Simulation summary

When a nanosheet of NiIBr (in-plane ε<sub>xx</sub> = ε<sub>yy</sub> = +2%) is calculated with HSEsol (remark: doubtful), the electron affinity is 3.84 eV.
When InGaAlN3 (Cmc21) is calculated with PBEsol, the longest distance from In to its first shell of neighbours is 2.165 Å.
We ran LDA on a nanosheet of PbS (lead sulphide) and found that its electron affinity is 3.07 eV.
When La2Ag4PbGa (R-3m) (+1.8% shear strain between [1-100] and [0001]) is calculated with AM05, the calculated band gap is 0.00 eV.
When ZnSnO<sub>3</sub> (zinc metastannate) (C2/m) ((100)-plane biaxial strain: +1.6%) is calculated with PBE, the volume is 13.0 Å³ per atom.
When RuMo (P4/mmm) is calculated with PBE, the volume is 14.8 Å³ per atom.
We ran PET-MAD-S 1.6+D3(BJ) (machine-learned potential) on Cd<sub>3</sub>Hg<sub>2</sub>S<sub>3</sub>Se<sub>2</sub> (R3m) and found that its lowest optical phonon at the zone centre (negative if imaginary) is 16.50 cm⁻¹.
We ran SevenNet-0 (machine-learned potential) on Mg6CdSn (P4/mmm) and found that its formation energy is -0.09 eV per atom.
When B2NP (R3m) is calculated with PBEsol, the bulk modulus is 223 GPa.
When Ga<sub>2</sub>In<sub>3</sub>AlN<sub>6</sub> (Pmm2) (under an applied pressure of 4 GPa) is calculated with AM05 (remark: doubtful: the gap is so narrow that the bands may be inverted), the electron effective mass is 0.25 electron masses.
We ran GLLB-SC on HgZnS2 (Cm) and found that its hole mass (harmonic mean over directions) is 0.352 m_e.
We ran PET-OMat-S (machine-learned potential) on In<sub>2</sub>AlSbAs<sub>2</sub> (I-4m2) ((001)-plane biaxial strain: -2%) and found that its energy relative to the unstrained cell is 5.141 meV/atom and its mean in-plane stress, positive in tension is -1.425 GPa.
When TiPtAl<sub>2</sub> (Fm-3m) (+0.5% uniaxial deformation along [110]) is calculated with CHGNet 0.3.0 (machine-learned potential), the energy relative to the unstrained cell is -1.575 meV/atom and the uniaxial stress, positive in tension is -1.509 GPa.
We ran PBE on rock-salt hafnium mononitride and found that its density of states within about 0.4 eV of the Fermi level is 0.301 states/eV per atom and its highest zone-centre vibration of the computed cell is 491.8 cm⁻¹.
When Cu<sub>6</sub>Hg<sub>3</sub>As<sub>4</sub>S<sub>12</sub> (R3) (+1.5% uniaxial deformation along [0001]) is calculated with MACE-MPA-0+D3(BJ) (machine-learned potential), the lowest optical phonon at the zone centre (negative if imaginary) is 35.31 cm⁻¹.
We ran PBE on a nanosheet of PtTe<sub>2</sub> (platinum ditelluride) (+0.75% uniaxial strain along the shortest lattice vector) and found that its ionization energy is 4.79 eV.